[PBE0@PBE] BaS3Se(001) surface (P2_1/m, #11), 6.8 Å thin film: calculated smallest direct gap = 2.989 eV